First-principles data

Within PBEsol, SiGe (Pmma) (-2.4% uniaxial strain along [001]) is found to have a strain energy E_s of 4.036 meV per atom and a uniaxial stress (+ tensile, − compressive) of -2.427 GPa.
A nanosheet of SnCdBr6 was studied in PBE, where its ionization potential equals 7.2 eV.
Al7CoTi4 (Pmmm) was studied in WC (remark: not the ground state), where its near-Fermi-level density of states (DOS, window half-width ≈ 0.4 eV) equals 0.672 states/eV per atom, its spin polarisation near the Fermi level equals -8.87 % and its largest atomic spin magnetic moment equals 0.976 μ_B.
Within r2SCAN, Zn2SSe (R3m) (remark: doubtful: it includes the strain energy of another functional's geometry) is found to have an energy per atom referenced to the P63mc structure of -1.70 meV per atom.
ZrHfH4 (Fd-3m) was studied in PBEsol, where its average volume per atom equals 9 Å^3/atom.
Within LDA+SOC, rock salt TaC is found to have a theoretical band gap of 0.0 eV.
Experiment gives unstrained GdOBr (P4/nmm) a = 3.895, c = 8.116 Å. Within PBE+D3(BJ), GdOBr (P4/nmm) (-2% biaxial strain in the (001) plane) is found to have a lattice parameter a of 3.814 angstrom, a c-axis lattice parameter of 8.251 angstrom, a D_calc of 7.003 g/cm3, a mean nearest-neighbour (NN) spacing of 2.551 angstrom, a minimum distance from Br to its nearest neighbors of 3.147 angstrom and a maximum distance from Br to its first-shell neighbors of 4.232 angstrom.
Within r2SCAN, FeOF (Pmn21) (-1.2% biaxial strain in the (001) plane) is found to have an average volume per atom of 11 Å^3/atom.
Within PBEsol, CuSbOS (R3m) (remark: doubtful) is found to have a directionally averaged hole effective mass (harmonic mean) of 0.534 m0.
When unstrained Ta2O5 (rhombic) is measured, the density is 8.2 g/cm³. Ta2O5 (Pmmn) (-2.25% biaxial strain in the (100) plane) was studied in PBE, where its lattice parameter a equals 3.933 angstrom, its b-axis lattice constant equals 12.83 angstrom, its c-axis lattice parameter equals 3.818 angstrom, its D_calc equals 7.618 g/cm3, its mean nearest-neighbour (NN) spacing equals 1.935 angstrom and its minimum distance from Ta to its nearest neighbors equals 1.898 angstrom.
Within PET-OMat-S (machine-learned potential), Ag3Ca3PSb2 (P-6) is found to have a bulk modulus K of 54 GPa.
Within rSCAN, rock salt LaO (Fm-3m) is found to have a near-Fermi-level density of states (DOS, window half-width ≈ 0.2 eV) of 0.496 states/eV per atom.